* NbIrCo4 (F-43m), neutral N interstitial, 24-atom cell: r²SCAN DOS within ~0.4 eV of E_F 0.872 states/eV per atom, spin polarisation of the electronic states near the Fermi level -51.03 %, total spin moment m_s of the cell 27.97 μB, max. atomic spin moment m_s 1.933 μB
* 211 MAX phase AlTi₂C, hafnium-for-titanium substitution (Hf_Ti), substituted fraction x = 1/16: TM DOS within ~0.4 eV of E_F 0.382 states/eV per atom
* rhombohedral CrMn₂GeS₆ (R3), neutral interstitial lithium (Liᵢ), periodic cell with 30 atoms: MS-B86bl DOS within ~0.4 eV of E_F 0.291 states/eV per atom, spin polarisation of the electronic states near the Fermi level 60.79 %, total spin moment m_s of the cell 31.51 μB, max. atomic spin moment m_s 4.018 μB
* orthorhombic Sn₄PdPtCa₂ (Amm2), neutral platinum vacancy defect (Vac_Pt), periodic cell with 32 atoms: revTPSS DOS within ~0.4 eV of E_F 0.378 states/eV per atom
* trigonal SnFe₂Sr₃O₉ (P-3): r²SCAN DOS within ~0.4 eV of E_F 0.085 states/eV per atom, max. atomic spin moment m_s 3.365 μB
* La8PtPd5 (I-4), neutral La vacancy (next to 2 Pd and 1 Pt), 28-atom cell: MS-PBEl DOS within ~0.4 eV of E_F 0.889 states/eV per atom
* tetragonal SnIn₂CuAu₂ (P-4m2): v2-sregTM DOS within ~0.4 eV of E_F 0.370 states/eV per atom
* tetragonal AlInHf₆ (P4/mmm): vdW-DF3-opt1 DOS within ~0.4 eV of E_F 0.798 states/eV per atom